Computed values

compound, space group, case, method, remark, ⟨vF⟩ [10⁵ m/s]
ZrS, P4/nmm, +6.75% shear strain between [100] and [001], AM05, doubtful, 4.980